{"formula": "a-InGaZnO₄", "case": "In atom (with a share of the trapped electrons; neighbours O at 2.10, 2.14 and 2.15 Å; nearest metal In at 2.87 Å; 3.4 Å from the defect) at interstitial H (charge -1; as a hydroxyl; nearest metals Ga at 2.4 Å, Ga at 2.4 Å, Zn at 2.6 Å, Zn at 3.1 Å and Zn at 3.1 Å)", "xc": "HSE06 on r²SCAN geometries", "remark": "such values missed their lab check, which had only other elements; a learned potential made the glass; metals trap two of the electrons, and in HSE06 such forms are almost never as stable as charge +1; includes a lasting rearrangement of the glass", "¹¹⁵In NMR quadrupolar coupling parameter C_Q [MHz]": -228, "quadrupolar asymmetry": 0.37}